{"formula": "NaLaHf2O6", "sg": "I-42m", "xc": "PBEsol", "formation energy [eV atom⁻¹]": -3.4}
{"formula": "B2 AlNi", "xc": "PBE", "formation energy [eV atom⁻¹]": -0.7, "measured": "formation enthalpy -121 kJ/mol"}
{"formula": "CdZnSnO4", "sg": "Pmma, no. 51", "xc": "MACE-MPA-0+D3(BJ) (machine-learned potential)", "formation energy [eV atom⁻¹]": -1.6}
{"formula": "Hg4TeSO8", "sg": "P2, no. 3", "xc": "rev-vdW-DF2", "formation energy [eV atom⁻¹]": -0.8}
{"formula": "V3CrTe6", "sg": "R-3, no. 148", "xc": "PBE", "formation energy [eV atom⁻¹]": -0.3}
{"formula": "Al2SbBi", "sg": "I-42d", "xc": "PET-OMat-S+D3(BJ) (machine-learned potential)", "formation energy [eV atom⁻¹]": 0.1}
{"formula": "HfTiSi2", "sg": "Pmc21, no. 26", "xc": "PBE", "formation energy [eV atom⁻¹]": -0.8}
{"formula": "NiAgAl2", "sg": "R3m, no. 160", "xc": "MACE-MPA-0 (machine-learned potential)", "formation energy [eV atom⁻¹]": -0.1}